Computed values

r2SCAN+U gives Ca₂NiV₂O₉ (space group P1̄) a formation energy of -2.39 eV/atom.
DFT (r2SCAN) gives yttrium molybdate (space group Pbcn) a formation energy of -2.67 eV/atom.
DFT (r2SCAN) gives MnNiGa₂ (space group C2/m) a formation energy of -0.26 eV/atom.
rev-vdW-DF2 predicts that Sn₂Sb (space group R3̄m) has a formation energy of 0.03 eV/atom.
DFT (r2SCAN) predicts that Mg11PdZr6O24 (space group Cm) has a formation energy of -3.07 eV/atom.
r2SCAN+rVV10 gives potassium permanganate (space group Pnma) (spin polarisation off) a formation energy of -1.60 eV/atom. Measurements on KMnO4 (Pnma) find a formation enthalpy of -837.2 kJ/mol (298.15 K).
DFT (r2SCAN) gives Th₄ZrAgIn₂ (space group I4/mcm) a formation energy of -0.22 eV/atom.
DFT (r2SCAN) predicts that Hf4Ru7As6 (space group Im-3m) has a formation energy of -0.71 eV/atom.